DFT results

With r2SCAN+rVV10 shifted to the HSE06 gap, we obtain for In5As3S3 in Pmm2 a refractive index na at 589 nm of 2.95, an index of refraction along b at a wavelength of 589 nm of 3.16 and a refractive index nc at 589 nm of 3.19.
Calculations on rhombohedral Sn2K2O3 in R-3m with r2SCAN shifted to the HSE06 gap yield a refractive index at 589 nm (E ⊥ c) of 2.47 and a refractive index nc at 589 nm of 2.14.
Calculations on SrNiF4 in Cmcm with r2SCAN+U shifted to the HSE06 gap yield a refractive index na at 589 nm of 1.53, an index of refraction along b at a wavelength of 589 nm of 1.51 and a refractive index nc at 589 nm of 1.52.
With r2SCAN shifted to the HSE06 gap, we obtain for CaZnOS in Pca21 a refractive index na at 589 nm of 2.07, an index of refraction along b at a wavelength of 589 nm of 2.13 and a refractive index nc at 589 nm of 2.09.
Calculations on rhombohedral Zr7Cs2CI18 in R-3 with r2SCAN+rVV10 shifted to the HSE06 gap yield a refractive index at 589 nm (E ⊥ c) of 2.77 and a refractive index nc at 589 nm of 2.73.
With r2SCAN shifted to the HSE06 gap, we obtain for monoclinic CuTl2F8 in C2/m a RI at 589 nm (close to the ab-plane normal) of 1.70, a refractive index n at 7° from [100] (λ = 589 nm) of 1.77 and an index of refraction along b at a wavelength of 589 nm of 1.78.
Calculations on GdYSe2F2 in P4mm with r2SCAN shifted to the HSE06 gap yield a refractive index at 589 nm (E ⊥ c) of 2.83 and a refractive index nc at 589 nm of 2.48.
With r2SCAN+rVV10 shifted to the HSE06 gap, we obtain for KAlS4 in P-1 a refractive index at 589 nm for light polarized at 47° to b of 1.94, a refractive index at 589 nm for light polarized at 43° to b of 2.09 and a refractive index n at 20° from [100] (λ = 589 nm) of 2.36.
Calculations on monoclinic Sr2Pb2Cu3CmO8 in P2/m with r2SCAN shifted to the HSE06 gap yield a n (λ = 589 nm, E at 8° to c) of 2.60, an index of refraction along b at a wavelength of 589 nm of 2.79 and a RI at 589 nm (almost normal to the bc plane) of 2.79.
Calculations on scheelite-type sodium bismuth double tungstate in I-4 with r2SCAN shifted to the HSE06 gap + SOC yield a refractive index at 589 nm (E ⊥ c) of 2.28 and a refractive index nc at 589 nm of 2.19.
Calculations on RbY(SeO3)2 in Pnma with r2SCAN shifted to the HSE06 gap yield a refractive index na at 589 nm of 1.71, an index of refraction along b at a wavelength of 589 nm of 1.82 and a refractive index nc at 589 nm of 1.78.
Calculations on tetragonal La4K5Si4O16F in I-4 with r2SCAN shifted to the HSE06 gap yield a refractive index at 589 nm (E ⊥ c) of 1.74 and a refractive index nc at 589 nm of 1.73.